Calculated properties

## Zn at the Rh/TaN coincidence phase boundary, (111) plane of Rh against the Ta-terminated (0001) plane of WC-type TaN, on the most open Rh position, 1 solute per 1.00 nm², 16:13 surface-cell ratio, 13.9° in-plane rotation, TaN under 1.5% and 1.5% strain
r2SCAN results
remark: not checked against measurements; an idealized interface, with no sites tried inside the TaN
segregation energy from substitutional solution in bulk rhodium (negative when the solute is bound): 0.41 eV

## Pd-doped Σ3 (112)[1-10] symmetric tilt grain boundary of fcc Rh, area per solute atom of 0.71 nm²
RPBE results
remark: the same calculation in r2SCAN missed its lab check
solute segregation energy to the lowest-energy site from a substitutional site in bulk Rh (negative if bound): -0.18 eV